Relaxed structures from a DFT study of a regular O atom (as a self-trapping site) near the interface of amorphous Al2O3 on amorphous InGa3Zn2O8

They can include metastable forms and reference structures, such as a clean host or a free molecule. Learned potentials proposed many of the starting structures, and made any amorphous part.

A periodic cell (Al52Ga30In10O158Zn20), relaxed in r2SCAN:
270
Lattice="11 0 0 0 11 0 0 0 25.3497" pbc="T T T"
O 7.838 9.373 0.175
Ga 8.305 3.911 0.28
O 0.268 9.911 0.267
In 2.491 3.907 0.448
Zn 7.531 0.319 0.633
O 5.541 7.206 0.627
Zn 3.595 0.66 0.684
Ga 5.519 5.26 0.946
Ga 9.563 9.101 0.893
Ga 3.435 7.359 0.994
O 8.945 5.494 1.063
O 5.807 3.219 1.188
O 3.662 5.475 1.153
In 10.979 6.205 1.228
O 1.508 7.74 1.173
O 2.955 2.266 1.647
O 8.967 2.843 1.637
Zn 10.909 2.847 1.731
O 3.278 10.065 1.702
O 0.318 0.968 1.818
Zn 1.412 9.73 1.899
O 8.973 10.579 2.037
O 6.252 0.377 2.131
O 0.784 4.461 2.277
O 9.852 7.802 2.281
Ga 6.088 2.124 2.606
Zn 8.264 6.36 2.702
O 6.015 5.561 2.763
O 3.933 7.794 2.786
O 7.265 7.991 3.016
Ga 10.194 0.342 3.229
Ga 2.836 2.004 3.436
Zn 8.741 3.58 3.387
Ga 5.635 7.332 3.4
Ga 3.853 9.825 3.423
In 7.283 10.019 3.369
O 0.374 9.822 3.596
O 4.638 2.606 3.779
O 0.937 6.72 3.812
Zn 4.76 4.635 3.858
Ga 10.69 8.063 3.915
O 7.283 2.441 3.972
Ga 1.251 4.815 4.028
O 2.915 0.331 4.115
O 8.751 5.256 4.252
Zn 2.768 7.138 4.317
O 5.446 9.622 4.304
O 9.956 1.875 4.352
O 1.743 2.945 4.532
O 3.079 5.223 4.611
O 8.751 10.62 4.733
O 2.992 8.892 5.056
Zn 1.633 10.321 5.094
O 5.229 7.159 5.227
Ga 8.302 1.412 5.385
Ga 5.521 2.497 5.446
O 5.905 4.314 5.563
O 10.055 7.982 5.602
O 6.492 1.025 5.838
O 0.495 4.722 5.772
Zn 10.646 2.965 5.871
Ga 4.691 8.817 5.966
In 7.827 5.034 6.145
In 2.442 3.872 6.441
O 8.67 3.001 6.497
Zn 4.816 5.796 6.501
O 4.081 2.476 6.647
Zn 10.776 6.353 6.579
In 9.14 9.541 6.622
O 0.604 10.317 6.671
O 4.667 10.402 6.978
O 7.118 9.082 7.182
O 8.514 0.458 7.316
Ga 6.501 10.847 7.281
O 0.975 2.493 7.401
O 9.177 5.825 7.458
O 1.301 7.102 7.527
Zn 1.565 0.627 7.677
O 3.499 5.114 7.695
O 6.359 5.874 7.735
O 4.274 7.996 7.794
Ga 0.868 8.811 7.802
Ga 4.51 1.946 8.334
In 8.159 2.214 8.479
O 10.117 8.943 8.456
O 6.191 1.204 8.621
Ga 3.957 9.762 8.608
Zn 2.882 6.702 8.668
O 3.204 0.777 8.794
In 6.232 7.804 8.753
O 2.131 9.514 8.901
Ga 5.688 4.791 9.142
Ga 0.501 2.745 9.191
Zn 8.918 5.162 9.213
O 7.324 3.96 9.386
O 9.789 3.241 9.495
O 0.387 0.86 9.609
O 4.587 3.3 9.602
O 5.521 9.684 9.653
O 1.688 3.961 9.892
Ga 9.553 7.964 9.876
O 4.967 6.27 10.002
O 7.832 7.381 10.007
Zn 2.088 0.056 10.283
O 10.18 6.295 10.319
O 8.328 1.022 10.435
Zn 6.33 0.257 10.464
Ga 9.976 0.15 10.634
O 2.287 6.903 10.735
Ga 3.199 3.358 10.806
O 9.905 9.381 11.131
In 0.802 5.425 11.227
O 3.047 9.809 11.353
O 2.592 1.746 11.502
In 9.13 2.786 11.58
Ga 4.364 6.427 11.749
Zn 7.78 6.394 11.716
O 5.437 1.01 12.037
Ga 2.229 8.333 11.975
O 10.948 3.631 12.084
O 3.636 4.652 12.058
O 8.197 4.564 12.18
O 10.458 0.941 12.258
O 6.034 6.948 12.441
Zn 3.786 0.152 12.525
Ga 1.17 1.465 12.701
Ga 9.878 9.005 12.968
O 3.501 7.503 13.064
O 8.478 7.819 13.072
O 0.673 8.333 13.092
O 0.721 5.651 13.348
Ga 6.316 1.769 13.428
O 2.052 0.027 13.507
O 8.194 1.94 13.551
Ga 6.702 8.249 13.591
O 6.124 3.587 13.711
Zn 4.263 4.142 13.765
Al 0.146 4.065 13.861
Al 7.843 4.205 13.855
O 6.549 10.049 13.85
O 1.231 2.664 14.021
Al 0.752 7.056 14.352
O 9.736 10.094 14.469
O 9.505 4.026 14.607
Ga 9.316 0.919 14.756
O 7.482 5.662 14.834
Al 3.771 7.52 14.89
O 4.229 5.699 15.02
O 5.536 1.361 15.13
O 5.776 7.636 15.162
O 3.426 9.31 15.178
Al 2.067 10.468 15.16
O 3.318 3.409 15.449
O 2.127 6.817 15.358
O 10.347 7.314 15.36
Al 6.422 10.822 15.398
Al 5.872 5.829 15.692
Al 1.498 2.498 15.79
O 0.851 4.277 15.788
Al 2.565 5.107 15.835
Al 8.779 6.533 15.764
O 10.498 1.892 15.895
O 8.011 0.344 16.017
Al 9.987 9.027 16.025
O 0.718 9.667 16.048
O 2.323 0.96 16.051
O 8.297 8.253 16.135
Al 4.811 2.698 16.176
Al 9.805 3.562 16.391
O 5.828 4.144 16.505
O 5.751 9.79 16.612
Al 6.642 8.232 16.814
O 9.023 5.189 16.937
Al 4.097 9.335 16.857
O 8.113 2.87 16.971
O 4.088 7.609 17.051
O 6.739 6.385 17.225
Al 7.349 4.43 17.393
Al 7.976 1.225 17.569
O 2.64 5.259 17.59
O 4.371 1.959 17.676
O 1.602 2.587 17.747
O 2.919 10.222 17.673
Al 1.195 9.642 17.789
Al 2.741 1.049 17.923
Al 2.887 6.937 18.143
O 10.247 9.146 18.093
O 10.389 3.488 18.18
O 1.457 7.968 18.24
O 6.57 0.607 18.394
Al 1.271 4.335 18.365
O 9.431 0.854 18.49
Al 10.988 1.823 18.533
O 6.938 8.529 18.541
O 0.947 0.238 18.575
O 0.207 5.745 18.561
Al 9.55 5.073 18.943
Al 7.324 6.825 18.996
Al 10.826 7.443 18.969
O 7.595 4.776 19.109
O 9.077 6.872 19.089
Al 5.193 1.548 19.244
Al 9.535 10.29 19.353
Al 6.42 9.996 19.529
O 4.706 9.341 19.56
O 3.411 0.969 19.681
O 3.504 6.773 19.767
O 1.944 4.255 20.085
O 6.006 6.409 20.11
O 0.536 1.927 20.239
O 6.061 2.859 20.175
O 8.058 10.21 20.249
Al 1.071 0.179 20.472
Al 6.201 4.654 20.549
O 5.68 0.418 20.641
Al 4.937 7.828 20.573
O 2.16 9.755 20.583
O 9.889 4.725 20.66
O 0.254 7.49 20.691
Al 3.846 10.485 20.669
Al 3.012 5.492 20.847
O 10.535 10.33 20.768
Al 1.377 3.03 21.261
O 4.431 4.57 21.377
O 6.347 8.71 21.364
Al 1.792 8.178 21.536
Al 6.665 1.707 21.561
Al 0.126 5.826 21.565
O 8.348 2.38 21.941
O 3.667 8.219 21.852
Al 7.684 9.655 21.901
O 7.268 4.888 22.023
O 1.876 6.261 21.953
Al 8.945 4.232 22.1
O 1.065 0.451 22.266
O 2.747 2.461 22.275
O 0.472 3.979 22.405
O 3.94 10.93 22.493
Al 10.69 10.227 22.6
Al 4.2 3.389 22.677
O 9.163 9.091 22.722
O 7.081 0.152 22.775
O 9.828 5.991 22.797
O 5.694 2.471 22.859
O 0.887 8.868 23.028
Al 2.533 0.835 23.064
O 5.063 6.399 23.32
Al 6.633 5.779 23.422
Al 9.306 7.486 23.534
Al 4.258 7.905 23.46
Al 5.421 10.826 23.502
Al 8.741 1.739 23.561
O 10.042 0.561 23.907
O 9.314 3.606 23.924
O 7.622 7.144 23.979
O 5.461 9.139 24.047
Al 0.085 3.963 24.089
O 4.087 3.504 24.436
O 2.943 8.026 24.615
O 2.133 0.559 24.717
Al 5.735 2.6 24.769
O 6.689 4.623 24.812
Al 1.122 8.415 24.774
O 5.159 0.864 24.901
O 7.562 1.965 24.876
O 0.954 5.186 24.976
O 10.334 7.722 24.958
Al 6.625 8.213 25.024
O 0.556 2.61 25.12
Al 0.438 0.763 25.285

A periodic cell (Al52Ga30In10O158Zn20, charge +1, net moment 1 μB), relaxed in HSE06:
270
Lattice="11 0 0 0 11 0 0 0 25.3497" pbc="T T T"
O 7.867 9.374 0.2
Ga 8.347 3.956 0.285
O 0.285 9.917 0.268
In 2.533 3.909 0.413
O 5.581 7.227 0.643
Zn 7.535 0.314 0.656
Zn 3.593 0.693 0.694
Ga 5.534 5.265 0.94
Ga 9.585 9.098 0.927
Ga 3.448 7.36 1
O 3.684 5.486 1.109
O 8.969 5.511 1.124
O 5.797 3.201 1.192
O 1.525 7.738 1.181
In 0.002 6.207 1.256
O 9.005 2.869 1.614
O 2.982 2.315 1.677
Zn 10.953 2.893 1.684
O 3.29 10.112 1.735
O 0.355 1.005 1.75
Zn 1.438 9.717 1.898
O 8.987 10.555 2.121
O 6.292 0.365 2.169
O 0.778 4.496 2.331
O 9.879 7.809 2.322
Ga 6.051 2.105 2.608
O 5.991 5.548 2.764
Zn 8.307 6.414 2.767
O 3.947 7.824 2.761
Ga 10.28 0.394 3.141
O 7.253 8.017 3.06
Zn 8.719 3.643 3.325
Ga 5.627 7.316 3.352
Ga 2.838 2.031 3.463
Ga 3.856 9.883 3.453
In 7.292 10.023 3.45
O 0.372 9.854 3.594
O 7.281 2.442 3.938
O 4.662 2.554 3.852
Zn 4.789 4.593 3.896
O 0.946 6.743 3.872
Ga 10.708 8.095 3.962
O 2.871 0.362 4.124
Ga 1.278 4.833 4.078
O 9.996 1.864 4.274
O 8.69 5.245 4.299
Zn 2.798 7.15 4.293
O 5.43 9.748 4.374
O 1.77 2.971 4.574
O 3.114 5.231 4.654
O 8.636 10.682 4.929
O 2.966 8.925 5.012
Zn 1.608 10.346 5.12
Ga 8.299 1.516 5.218
O 5.165 7.224 5.164
Ga 5.481 2.462 5.56
O 5.905 4.269 5.607
O 10.024 8.028 5.631
O 0.526 4.712 5.812
Zn 10.687 2.931 5.881
Ga 4.619 8.853 5.967
O 6.639 1.158 6.116
In 7.798 4.994 6.204
Zn 4.796 5.859 6.416
O 8.744 2.863 6.494
In 2.433 3.864 6.523
Zn 10.745 6.344 6.59
O 4.047 2.451 6.733
In 9.105 9.576 6.696
O 0.588 10.305 6.701
O 4.536 10.444 6.981
O 7.088 9.175 7.224
O 0.949 2.485 7.449
Ga 6.305 10.819 7.384
O 9.182 5.728 7.463
O 1.312 7.08 7.489
O 3.611 5.095 7.73
O 6.303 6.005 7.655
Zn 1.492 0.614 7.775
O 4.22 8.048 7.771
Ga 0.851 8.772 7.796
O 8.851 0.265 8.071
Ga 4.437 1.923 8.443
In 8.033 2.217 8.477
O 10.104 8.879 8.483
O 6.118 1.169 8.698
Zn 2.873 6.71 8.691
Ga 3.86 9.784 8.655
In 6.171 7.822 8.774
O 3.144 0.74 8.885
O 2.043 9.521 8.927
Ga 5.45 4.832 8.95
O 7.121 3.989 9.077
Ga 0.363 2.745 9.224
Zn 8.777 5.128 9.231
O 9.639 3.214 9.522
O 4.484 3.302 9.646
O 5.475 9.701 9.619
O 0.256 0.875 9.696
O 1.608 3.959 9.836
Ga 9.597 10.931 9.771
Ga 9.49 7.913 9.918
O 4.857 6.298 9.961
O 7.775 7.308 9.97
Zn 1.929 0.054 10.371
O 10.066 6.241 10.354
Zn 6.287 0.24 10.564
O 8.216 0.996 10.557
O 2.122 6.922 10.638
Ga 3.081 3.353 10.824
O 9.788 9.475 10.989
In 0.742 5.419 11.159
O 2.973 9.812 11.364
O 2.442 1.769 11.539
In 9.126 2.58 11.656
Zn 7.832 6.304 11.741
Ga 4.428 6.363 11.758
Ga 2.2 8.285 11.909
O 10.972 3.53 11.979
O 3.555 4.664 12.042
O 5.325 1.018 12.073
O 8.218 4.449 12.159
O 6.069 6.899 12.413
Zn 3.677 0.163 12.545
O 10.298 1.105 12.838
Ga 1.079 1.569 12.823
Ga 9.852 9.087 12.835
O 3.491 7.455 12.986
O 8.495 7.834 12.963
O 0.631 8.315 13.001
O 0.617 5.633 13.277
Ga 6.19 1.855 13.419
O 1.967 0.093 13.532
Ga 6.736 8.234 13.534
O 8.032 2.106 13.625
O 5.999 3.664 13.687
Al 0.048 4.045 13.688
Zn 4.127 4.135 13.771
Al 7.826 4.077 13.84
O 6.568 10.025 13.793
O 1.282 2.859 14.089
Al 0.709 7.04 14.271
O 9.723 10.02 14.416
Ga 9.45 0.942 14.577
O 9.55 4.026 14.612
O 7.511 5.592 14.808
Al 3.741 7.481 14.82
O 4.218 5.695 15.028
O 5.53 1.354 15.127
O 5.782 7.605 15.092
O 3.359 9.288 15.084
Al 2.006 10.474 15.15
O 2.095 6.763 15.268
O 10.343 7.273 15.324
Al 6.493 10.839 15.321
O 3.315 3.414 15.502
Al 5.891 5.781 15.625
Al 8.787 6.486 15.739
O 8.091 0.363 15.911
O 10.553 1.89 15.903
Al 1.464 2.497 15.856
Al 2.572 5.102 15.88
Al 9.969 8.99 15.905
O 2.317 0.946 16.059
O 0.874 4.264 16.142
O 8.296 8.213 16.093
O 0.686 9.655 16.055
Al 4.819 2.691 16.173
Al 9.878 3.562 16.399
O 5.854 4.119 16.485
O 5.755 9.802 16.517
Al 6.614 8.211 16.718
Al 4.085 9.36 16.706
O 9.04 5.178 16.948
O 8.164 2.869 16.962
O 4.091 7.652 17.002
O 6.73 6.375 17.175
Al 7.372 4.409 17.361
Al 8.071 1.207 17.47
O 2.704 5.293 17.619
O 4.399 1.949 17.678
O 2.959 10.188 17.663
O 1.62 2.514 17.814
Al 1.191 9.62 17.785
Al 2.771 1.022 17.927
Al 2.921 6.966 18.115
O 10.386 3.459 18.227
Al 1.236 4.335 18.211
O 1.484 7.959 18.25
O 10.278 9.11 18.158
O 6.638 0.62 18.318
O 6.911 8.541 18.445
O 9.439 0.799 18.517
O 0.972 0.188 18.618
Al 0.01 1.796 18.567
O 0.205 5.749 18.566
Al 9.558 5.075 18.926
Al 7.331 6.836 18.909
Al 10.829 7.443 18.959
O 7.555 4.801 19.084
O 9.07 6.87 19.075
Al 5.239 1.576 19.228
Al 6.468 10.086 19.329
Al 9.543 10.231 19.376
O 3.493 0.933 19.672
O 3.542 6.767 19.745
O 4.872 9.318 19.753
O 1.929 4.24 20.025
O 6.085 6.496 20.15
O 6.087 2.886 20.18
O 8.02 9.98 20.245
O 0.544 1.877 20.279
Al 1.067 0.135 20.492
Al 6.247 4.686 20.531
O 5.8 0.444 20.592
Al 4.865 7.744 20.581
O 2.204 9.732 20.611
O 9.868 4.745 20.655
O 0.248 7.5 20.692
Al 3.88 10.492 20.68
Al 2.995 5.45 20.771
O 10.501 10.34 20.822
Al 1.389 3.04 21.217
O 4.45 4.597 21.349
Al 0.13 5.824 21.52
Al 1.794 8.15 21.542
Al 6.697 1.743 21.55
O 6.439 8.464 21.77
O 1.887 6.241 21.894
O 3.688 8.16 21.888
O 8.373 2.391 21.966
O 7.286 4.893 22.035
Al 7.765 9.685 21.963
Al 8.97 4.245 22.102
O 2.766 2.473 22.245
O 1.111 0.396 22.285
O 0.477 3.976 22.377
O 3.994 10.948 22.479
Al 4.227 3.4 22.648
Al 10.731 10.217 22.637
O 7.096 0.137 22.764
O 9.873 5.983 22.809
O 9.206 9.092 22.785
O 5.708 2.458 22.857
Al 2.572 0.852 23.044
O 0.904 8.829 23.046
Al 6.667 5.77 23.444
O 5.084 6.355 23.398
Al 4.276 7.857 23.491
Al 5.452 10.847 23.504
Al 8.793 1.784 23.588
Al 9.354 7.468 23.563
O 10.079 0.585 23.911
O 9.342 3.626 23.943
O 7.678 7.109 24.027
O 5.538 9.111 23.959
Al 0.121 3.997 24.064
O 4.111 3.488 24.414
O 2.978 8.055 24.643
O 2.173 0.581 24.699
Al 5.76 2.588 24.768
O 6.721 4.618 24.841
Al 1.137 8.411 24.793
O 5.185 0.846 24.918
O 7.582 1.947 24.874
O 0.978 5.19 24.999
O 10.358 7.715 24.996
Al 6.676 8.201 25.028
O 0.606 2.637 25.086
Al 0.476 0.782 25.248
